Simulation summary

[r2SCAN+rVV10] hydroxylated monoclinic ZrO2(001) surface bearing 7.5 bridging OH/nm², after 5.6 OH/nm² were substituted by Br, cell area 1.07 nm²: number of broken back bonds in the cell = 0